Calculated properties

Q: What does r²SCAN+rVV10 give for lanthanum-doped o-HfO2 (Pbcn), dopant content 6.25% of cation sites, compensating oxygen-vacancy content 1.56% of oxygen sites (in-plane cell vectors of the polar phase's (001) plane scaled by -2% biaxial strain, own orientation of lowest energy, one special quasi-random Hf30La2O63 cell)?
A: The effective coordination number of La is 6.0, the mean bond length of La is 2.378 Å, the effective coordination number of Hf is 5.7, the mean bond length of Hf is 2.074 Å, the effective coordination number of O is 2.8 and the mean bond length of O is 2.080 Å.